* α-cristobalite SiO2(101) with 4.9 single silanols per nm², band of the Si-O stretch of OH bonded to Si (mixed with the bend of OH bonded to Si; motion of the slab's own bonds; the 2nd highest in wavenumber of 3 such; 3 modes per cell) at the reacting site after the step O-H* + SiPh(OMe)3 → O-SiPh(OMe)2* + MeOH, 1.6 nm² cell: GGA-PBEsol (remark: not checked against measurements; another conformer than in r2SCAN+rVV10; the product may have lower forms) surface-normal component of the infrared intensity per cell 94 km/mol